crystal & symmetry & system & method & remark & result \\
\hline
Hf2Pt9Pd & P4/mmm & neutral Pd-on-Hf antisite, 24-atom cell & r2SCAN-L & doubtful & density of states within about 0.4 eV of the Fermi level 0.988 states/eV per atom \\
PtFeMnTi & #216 & neutral Fe vacancy, supercell of 32 atoms & PBEsol & - & density of states within about 0.4 eV of the Fermi level 0.651 states/eV per atom; spin polarisation near the Fermi level 23.87 %; net spin moment of the cell 37.63 μB; largest spin moment on one atom 3.396 μB \\
CoInSb & #216 & - & r2SCAN+rVV10 & - & density of states within about 0.4 eV of the Fermi level 0.653 states/eV per atom \\
Hf4ZrTiN6 & P-1 & B substituting for N (next to 6 Hf), 1 in 12 & GAM & - & density of states within about 0.4 eV of the Fermi level 0.339 states/eV per atom \\
LaNiPt3Ga6 & P-6m2 & - & PBEsol & - & density of states within about 0.4 eV of the Fermi level 0.363 states/eV per atom; shear modulus (Hill average) 48.64 GPa; Young's modulus (Hill average) 130.9 GPa; elastic constant C11 202.5 GPa; elastic constant C12 113.0 GPa; elastic constant C13 114.8 GPa \\
GaAg$_{3}$Te$_{4}$ & #121 & P at the Te position, 1 in every 16 substituted & PBEsol & - & density of states within about 0.4 eV of the Fermi level 0.559 states/eV per atom \\
C1 Rh2 Ru1 Y1 & Cmmm, #65 & - & SG4 & - & density of states within about 0.4 eV of the Fermi level 0.551 states/eV per atom \\
LaScAu4In2 & R-3m & - & r2SCAN & - & density of states within about 0.4 eV of the Fermi level 0.432 states/eV per atom \\
Zn$_{5}$Cu$_{4}$ & #139 & Cd at the Zn position (next to 6 Cu and 6 Zn), 1 in every 15 substituted & r2SCAN & - & density of states within about 0.4 eV of the Fermi level 0.228 states/eV per atom \\
RuZr$_{5}$Sb$_{3}$ & #193 & - & r2SCAN & - & density of states within about 0.4 eV of the Fermi level 0.735 states/eV per atom \\
Hf$_{2}$Se$_{3}$ & #148 & - & SCAN & - & density of states within about 0.4 eV of the Fermi level 0.389 states/eV per atom \\
Y2PtNiC & P4/mmm & neutral Pt vacancy, 30-atom cell & N12 & - & density of states within about 0.4 eV of the Fermi level 0.534 states/eV per atom \\
Sn$_{2}$Pd$_{3}$Sc$_{2}$ & #160 & - & HISS & - & density of states within about 0.4 eV of the Fermi level 0.451 states/eV per atom \\
ZnTi$_{3}$N$_{2}$ & #194 & neutral Zn vacancy, supercell of 48 atoms & r2SCAN & - & density of states within about 0.4 eV of the Fermi level 0.545 states/eV per atom \\
Sn$_{3}$Ge$_{7}$Si$_{6}$ & #8 & neutral Sn vacancy (site 3 of 3), supercell of 32 atoms & optB88-vdW & - & density of states within about 0.4 eV of the Fermi level 0.147 states/eV per atom \\
PtMg$_{2}$SrGe & #107 & Ag at the Mg position, 1 in every 10 substituted & PBEsol & - & density of states within about 0.4 eV of the Fermi level 0.487 states/eV per atom \\
Pd$_{9}$CrTa$_{2}$ & #123 & neutral Cr-on-Ta antisite defect, supercell of 24 atoms & r2SCAN & - & density of states within about 0.4 eV of the Fermi level 0.513 states/eV per atom; spin polarisation near the Fermi level 57.26 %; net spin moment of the cell 10.88 μB; largest spin moment on one atom 3.714 μB \\
Ag$_{3}$Co$_{5}$ & #156 & Au at the Ag position (site 2 of 3), x_Au = 16.7% & rMS-RPBEl & - & density of states within about 0.4 eV of the Fermi level 0.781 states/eV per atom; spin polarisation near the Fermi level -63.75 %; net spin moment of the cell 18.44 μB; largest spin moment on one atom 2.001 μB \\
Sc2SbS & Pmmn & - & vdW-DF3-opt2 & - & density of states within about 0.4 eV of the Fermi level 0.505 states/eV per atom \\
Sn3GeSi10 & Cm & neutral Ge-on-Si antisite (site 2 of 10), 42-atom cell & HISS & doubtful: the average over energy may be far from the value at the Fermi level itself, and can even change the other way & density of states within about 0.4 eV of the Fermi level 0.033 states/eV per atom \\
NiCo$_{3}$Fe$_{4}$B$_{4}$ & #38 & neutral B vacancy, supercell of 36 atoms & r2SCAN & - & density of states within about 0.4 eV of the Fermi level 0.564 states/eV per atom; spin polarisation near the Fermi level -50.46 %; net spin moment of the cell 42.8 μB; largest spin moment on one atom 2.744 μB \\
BiIn$_{2}$Pt$_{9}$ & #123 & Sb at the Bi position, 1 in every 4 substituted & r2SCAN & - & density of states within about 0.4 eV of the Fermi level 0.476 states/eV per atom \\
Ir$_{3}$MnLa$_{2}$P$_{4}$ & #115 & - & mBEEF & - & density of states within about 0.4 eV of the Fermi level 0.464 states/eV per atom \\
AlB2-type VB2 & P6/mmm & - & revTPSS & - & density of states within about 0.4 eV of the Fermi level 0.393 states/eV per atom \\
Ru3CuAl4 & Pmmm & neutral Ru vacancy (14-fold site), 32-atom cell & HSE06 & - & density of states within about 0.4 eV of the Fermi level 0.232 states/eV per atom \\
TaPd & P4/nmm & Mo substituting for Ta, 1 in 16 & PBEsol & - & density of states within about 0.4 eV of the Fermi level 0.658 states/eV per atom \\
GaAl2N2As & P3m1 & neutral N-on-As antisite (site 2 of 2), 48-atom cell & r2SCAN & - & density of states within about 0.4 eV of the Fermi level 0.070 states/eV per atom \\
AuSeO$_{4}$ & #82 & - & r2SCAN & doubtful: the average over energy may be far from the value at the Fermi level itself, and can even change the other way & density of states within about 0.4 eV of the Fermi level 0.464 states/eV per atom \\
Zn$_{6}$NiMn & #123 & - & r2SCAN+rVV10 & - & density of states within about 0.4 eV of the Fermi level 0.327 states/eV per atom; spin polarisation near the Fermi level -8.02 %; largest spin moment on one atom 3.607 μB \\
Rh$_{6}$In$_{3}$B$_{2}$Sn$_{2}$ & #189 & - & HSE06 & - & density of states within about 0.4 eV of the Fermi level 0.272 states/eV per atom \\
TiAl2 & I41/amd & Ta substituting for Ti, 1 in 8 & MS1 & - & density of states within about 0.4 eV of the Fermi level 0.434 states/eV per atom \\
CuPt$_{6}$Cr & #225 & neutral Cr-on-Cu antisite defect, supercell of 32 atoms & LDA & - & density of states within about 0.4 eV of the Fermi level 1.130 states/eV per atom; spin polarisation near the Fermi level 34.46 %; largest spin moment on one atom 2.503 μB \\